Simulation summary

| Crystal | System | Method | Remark | IR intensity per cell with the field normal to the surface [km/mol] |
|---|---|---|---|---|
| OH-terminated α-cristobalite SiO₂(101) with 4.9 single Si-OH groups per nm² | band of the rock of CH2 bonded to C and Si (the lower in wavenumber of 2 such; one mode per cell) at the reacting site after the step O-H* + Si(nPr)(OMe)3 → O-Si(nPr)(OMe)2* + MeOH, simulation cell of 1.6 nm² | r2SCAN+rVV10 | not checked against measurements; the product may have lower forms | 0.3 |
| otherwise hydrogen-saturated 2×1 silicon (001) surface | band of the Ge-H stretch of GeH bonded to Cl and two Si (one mode per cell) at the reacting site before the step Cl* + H* → HCl(g) (with one atom from each of two neighbouring top atoms that aren't dimerised (GeH-Cl and GeH-H); each site atom also has an outer H), simulation cell of 2.4 nm² | DFT-PBEsol | not checked against measurements | 0.3 |